| formula | space group | system | theory | result |
|---|---|---|---|---|
| manganese iridium telluride MnIrTe4 | P2/m, no. 10 | 193Ir Mössbauer spectrum | r2SCAN+rVV10 | Ir quadrupole splitting 1.28 mm/s; iridium electric field gradient (Vzz) 7.24 ×10²¹ V/m²; EFG asymmetry parameter η at the Ir site 0.98 |
| iridium selenide Ir2Se3 | R-3c, no. 167 | 193Ir Mössbauer spectrum | r2SCAN meta-GGA | Ir quadrupole splitting 0.57 mm/s; iridium electric field gradient (Vzz) 3.67 ×10²¹ V/m²; EFG asymmetry parameter η at the Ir site 0.00 |
| intermetallic Mg6AuIn2 | P-62m, no. 189 | 197Au Mössbauer spectrum | r2SCAN meta-GGA | Au quadrupole splitting 1.86 mm/s; gold electric field gradient (Vzz) 17.5 ×10²¹ V/m²; EFG asymmetry parameter η at the Au site 0.00 |
| intermetallic Ti2Fe3Ir | P63/mmc, no. 194 | 193Ir Mössbauer spectrum | r2SCAN meta-GGA | Ir quadrupole splitting -2.38 mm/s; iridium electric field gradient (Vzz) -15.4 ×10²¹ V/m²; EFG asymmetry parameter η at the Ir site 0.00 |